{"compound": "hafnium mononitride (HfN)", "space_group": "P6₃/mmc", "system": "(101̄1) surface", "method": "r2SCAN meta-GGA", "work function [eV]": 3.1, "observed": "HfN (Fm-3m): work function = 3.7 eV"}
{"compound": "L11 NiCu", "method": "r2SCAN, at 300 K with vibrations", "vibrationally corrected r²SCAN volume at 300 K [A^3/atom]": 11.02}
{"compound": "NaTi₈O₁₃ (123̄2)", "space_group": "R3̄", "method": "r2SCAN meta-GGA", "remark": "perhaps lowered by a distortion", "E_surf [J/m^2]": 1.0}
{"compound": "HgGa₄As₄Se", "space_group": "R3m", "method": "Boltzmann equation in r2SCAN+rVV10", "wave-like tunneling fraction of the lattice thermal conductivity at 300 K from the Boltzmann transport equation with r2SCAN [%]": 4.23, "ratio of κL in the most conductive direction to that in the least conductive at 300 K (Boltzmann transport, r²SCAN)": 5.64, "300 K lattice thermal conductivity (LTC) in the lowest-κ direction from r2SCAN Boltzmann transport calculations [W/m·K]": 0.91, "r2SCAN Boltzmann-equation mean phonon linewidth relative to frequency at 300 K [%]": 3.67, "isotropically averaged lattice contribution to the thermal conductivity at 300 K (vdW-corrected r2SCAN) [W/m·K]": 3.71}